{"formula": "entrance-channel complex of the gas-phase ScBr3 + N2H4 → Sc(NH2NH)Br2 + HBr protolysis", "case": "singlet", "xc": "PBE0-D3(BJ)//ωB97X-D3(BJ)", "remark": "not checked against measurements", "enthalpy at 298 K relative to the separated reactants [kJ/mol]": -158.9}
{"formula": "HfSi(210) surface reaction SiH2Cl* → SiH2* + Cl* (Si-terminated slab, cell edges b < c < a)", "xc": "r²SCAN+rVV10//rev-vdW-DF2", "remark": "not checked against measurements", "reaction energy (each species adsorbed separately) [eV]": -0.45}
{"formula": "SiH3 adsorbed on Si-terminated tetragonal MoSi2(112) precovered with 4.0 N(CH3)2 per nm²", "case": "1.24 nm² cell", "xc": "r²SCAN+rVV10//rev-vdW-DF2", "remark": "the same calculation in rev-vdW-DF2 missed its lab check on clean surfaces; an adsorbed state may be short-lived", "formation energy (against SiH4(g) and H2(g)) [eV]": -0.36, "change in adsorption energy from the clean surface (positive if weaker) [eV]": 0.49}
{"formula": "wurtzite gallium nitride", "sg": "P6_3mc", "case": "As-H pair (As_{N}–H_{i}), charge -1, Cs symmetry, local vibrational mode: the 2nd highest of 3", "xc": "HSE06 at r²SCAN's lattice", "harmonic wavenumber [cm-1]": 1363}
{"formula": "hydroxyl-terminated wurtzite ZnO(0001) with bridging OH at a surface density of 5.6 nm⁻²", "case": "S atom (in C2H5S; bonded to C, and to 2 Zn of the surface) of the adsorbed product of the step OH* + EtSH → SEt* + H2O, coverage 0.92 per nm²", "xc": "PBEsol ΔSCF on r²SCAN+rVV10 geometries", "remark": "its lab check passed, but had no case like this; the slab has an unscreened polarization field; the slab's own field lowers the top's lines by roughly 0.2 eV against the substrate's; the product may have lower forms", "core-level S 2p3/2 binding energy (from the vacuum level of the adsorbate-free surface, calibrated to one measured line) [eV]": 165.50}
{"formula": "parallel bilayer of WSe2 with its upper layer shifted 1/6 of the cell's long diagonal from AbA AbA stacking", "case": "under a vertical pressure of 2 GPa, sites lettered from the bottom, anions in capitals, AbA BcB is at 1/3", "xc": "r²SCAN+rVV10", "remark": "not checked against measurements", "energy (enthalpy) relative to AbA BcB stacking [meV per unit cell]": 81.90, "interlayer spacing between the facing atomic planes [Å]": 3.380, "electrostatic potential step (vacuum above minus below) [mV]": -13.9}
{"formula": "a-InGaZnO4 (cooling rate 3 K/ps)", "case": "Ga atom (with a share of the trapped electrons; neighbours O at 1.94, 1.94 and 1.96 Å; nearest metal Zn at 2.44 Å; 1.39 Å from the defect) at an O vacancy (charge 0; the missing O was bonded to 1 Ga and 2 Zn; nearest metals Ga at 1.4 Å, Zn at 1.8 Å, Zn at 1.9 Å, Ga at 2.9 Å and Ga at 3.0 Å)", "xc": "LAK ΔSCF on r²SCAN geometries", "remark": "not checked against measurements; a learned potential made the glass", "core-level Ga 2p binding-energy shift (relative to its element's mean in the defect-free film) [eV]": -0.61}
{"formula": "the aqueous cleavage of the Si-N bond of Si(NH2)3-NHSiH3 (a cluster model of silicon nitride) by F⁻ with NH4⁺", "case": "3 further explicit waters, etchant at 1 mol/L, its parts already together, associative path", "xc": "B3LYP-D4/C-PCM", "remark": "this method missed its lab check; probably overstates the barrier, as another protonated group would leave first; ωB97M-V's Si-N barriers are far below those from measured etch rates", "Gibbs energy rise at 25 °C (between the two points that set ωB97M-V's barrier) [kJ/mol]": 52.3}
{"formula": "aqueous half-reaction [Sn(H2PO4)(OH)3(H2O)2] + 2 H⁺ + 2 e⁻ ⇌ [Sn(HPO4)(H2O)3] + 2 H2O", "case": "ligand, in any protonation state: phosphate", "xc": "ωB97M-V/SMD//B3LYP-D4 with 12 explicit outer waters", "remark": "the method's mean absolute error on like measurements is 0.19 V", "standard reduction potential vs SHE [V]": 0.15}
{"formula": "gas-phase dissociation GaMe2(OH2)⁺ → GaMe2⁺ + H2O", "xc": "ωB97M-V//ωB97X-D3(BJ)", "remark": "not checked against measurements", "dissociation energy at 0 K [eV]": 1.15}
{"formula": "free pair of neutral oxygen and lead atoms", "case": "lowest electronic state found, classical scattering by the repulsive part of the potential, Pb striking O at rest, by laboratory energy", "xc": "scalar-relativistic r²SCAN", "remark": "not checked against measurements", "nuclear stopping cross section (at 1395 eV) [eV Å²]": 621, "nuclear stopping cross section (at 4185 eV) [eV Å²]": 1120, "nuclear stopping cross section (at 13951 eV) [eV Å²]": 1920, "nuclear stopping cross section (at 41852 eV) [eV Å²]": 2760}
{"formula": "α-aluminum oxide", "case": "Gd replacing Al", "xc": "r2SCAN", "distance from the Gd atom to its nearest neighbour, O (charge +1) [Å]": 2.08, "displacement of the Gd atom from the lattice site (charge +1) [Å]": 0.43, "distance from the Gd atom to its nearest neighbour, O (charge 0) [Å]": 2.08, "displacement of the Gd atom from the lattice site (charge 0) [Å]": 0.41}
{"formula": "layered hexagonal polymorph of GaN (kept unbuckled) with calcium on 6.25% of the metal sites and 2.08% of the nitrogen sites vacant for charge balance", "case": "stress-free, one quasi-random Ga45Ca3N47 cell", "xc": "r2SCAN", "remark": "not checked against measurements", "energy relative to the wurtzite phase [meV per formula unit]": 411.5}
{"formula": "a free-standing (111) film of 5 cation layers cut from polar orthorhombic (Pca21) ZrO2", "case": "polar axis c, 1×2 cell, with 1 × (F⁻ added on the positive face and O replaced by F on the negative face) per 92 Å² cell", "xc": "r²SCAN+rVV10", "remark": "not checked against measurements", "mean bond length of O bound to 4 cations (at the polarization's positive face) [Å]": 2.19, "mean Bader charge of O bound to 4 cations (at the polarization's positive face) [e]": -1.36}
{"formula": "adsorbate-free TiN(100) paired with non-crystalline SiO2 bearing 4.1 OH per square nanometre", "case": "initial uptake of tricarbonyl(1,3-cyclohexadiene)ruthenium after the inhibitor bis(dimethylamino)dimethylsilane (100 Pa; a full layer wherever it stays), precursor at 10 Pa", "xc": "transition-state theory on optB88-vdW//r²SCAN+rVV10 (no better than guessing on published processes)", "remark": "r2SCAN+rVV10 missed its lab check on sticking probabilities; first steps on ideal surfaces, not a film's selectivity; one patch of a glass that a learned potential made; the limits are for a further step that takes 1 s or no time; the slab has a lower form; this approach missed its lab check on selectivity; uptake on SiO2 may be too high; uptake on TiN(100) is rough", "lower limit of log10 of the uptake rate on TiN(100) over that on SiO2 (350 °C)": 9.3, "upper limit of log10 of the uptake rate on TiN(100) over that on SiO2 (350 °C)": 12.1}
{"formula": "cleavage of the Si–N bond of the silicon nitride cluster model Si(NH2)F2-N(SiH3)2 by HF in aqueous solution", "case": "3 further explicit waters, etchant at 1 mol/L, associative path", "xc": "r²SCAN-D4/SMD//B3LYP-D4", "remark": "this method missed its lab check", "Gibbs energy of the reactant complex relative to the separated reactants (25 °C) [kJ/mol]": 26.8, "Gibbs energy of the first transition state relative to the separated reactants (Si-F forms and 4 H transfers, 25 °C) [kJ/mol]": 30.8, "Gibbs energy of the first intermediate relative to the separated reactants (adduct, 25 °C) [kJ/mol]": -36.0, "Gibbs energy of the second transition state relative to the separated reactants (Si-O forms, 25 °C) [kJ/mol]": -25.3, "Gibbs energy of the second intermediate relative to the separated reactants (adduct, 25 °C) [kJ/mol]": -49.3, "Gibbs energy of the third transition state relative to the separated reactants (3 H transfers, 25 °C) [kJ/mol]": -26.5}
{"formula": "one C atom filling a monovacancy 4.6 Å beneath the Nb(110) surface", "case": "C relaxes off the site", "xc": "RPBE on rescaled rev-vdW-DF2 geometries", "remark": "the same calculation in rev-vdW-DF2 missed its lab check on pure metals", "substitution energy (C taken from gaseous CH4 minus 2 H2, Nb returned to solid Nb) [eV]": 3.22}
{"formula": "clean Ge(001) 2×1", "case": "reaction SiCl2(g) → SiCl2* (addition to dangling bonds; the Si atom bridges the two sites) at the two atoms of one dimer (bare Ge and bare Ge), 2.56 nm² cell", "xc": "HSE06-D3(BJ)//r²SCAN+rVV10", "remark": "not checked against measurements", "reaction energy (from the separated reactants to the product) [eV]": -2.24}
{"formula": "one Sn adatom on free-standing monolayer 1H-MoS2 with a 21.8° pentagon-heptagon tilt boundary containing Mo-Mo bonds", "xc": "rev-vdW-DF2 on r²SCAN+rVV10 geometries", "remark": "not checked against measurements", "barrier to pass through the sheet from where it lands [eV]": 2.94}
{"formula": "polar Pca2₁ ZrO2 containing La on 6.25% of cation sites together with compensating O-site vacancies on 1.56% of O sites", "case": "(111) film at +2% biaxial strain, one quasi-random Zr30La2O63 cell", "xc": "r²SCAN+rVV10", "mean Born effective charge of La [e]": 4.29, "mean Born effective charge of Zr [e]": 5.35, "mean Born effective charge of O [e]": -2.68}
{"formula": "hcp-Ru(11-20) slab with one C atom adsorbed per supercell", "case": "80 Å² surface cell", "xc": "r2SCAN", "mean Ru-C bond length between added atoms and the substrate [Å]": 2.03}
{"formula": "gaseous Fe(C4H6)(CO)", "case": "name: (butadiene)(carbonyl)iron", "xc": "ωB97M-V//ωB97X-D3(BJ)", "remark": "spin-contaminated", "Fe 3d share of the orbital emptied by vertical ionization [%]": 80, "C 2p share of the orbital emptied by vertical ionization [%]": 12, "O 2p share of the orbital emptied by vertical ionization [%]": 6, "root-mean-square radius of the orbital emptied by vertical ionization [Å]": 1.2}
{"formula": "o-hafnia", "sg": "Pca2_1", "case": "C-Si pair (C_{O}–Si_{Hf}), in its lowest form at each charge", "xc": "DD-r²SCAN", "remark": "not checked against measurements", "transition level above valence band (+1/-2) [eV]": 4.03, "pressure coefficient of the transition level's height above the valence band (+1/-2) [meV/GPa]": 12, "pressure coefficient of the transition level's depth below the conduction band (+1/-2) [meV/GPa]": -1}
{"formula": "Ag on Au(100) in pseudomorphic registry", "xc": "rev-vdW-DF2", "remark": "the same calculation in r2SCAN+rVV10 missed its lab check on wetting", "energy per atom to add monolayer 1 from the unstrained bulk metal (negative if it wets) [eV]": -0.08, "energy per atom to add monolayer 2 from the unstrained bulk metal [eV]": -0.03, "energy per atom to add monolayer 3 from the unstrained bulk metal [eV]": 0.01, "change in surface energy from the first monolayer, against the bulk metal [J/m²]": -0.15, "binding energy per atom of the first monolayer against free atoms (positive if bound) [eV]": 2.84, "energy per atom to bury the first monolayer under the substrate's top layer [eV]": -0.11}